Calculated properties

| Crystal | Case | Theory | Remark | Fraction of electrons reflected into another band |
|---|---|---|---|---|
| Al-terminated θ-CuAl2(100) with a flat, clean surface | cut leaving the top layer 1.09 Å over a (Al) layer, smallest surface repeat unit | r2SCAN meta-GGA | not checked against measurements; the bare face reconstructs in a wider cell | 0.17 |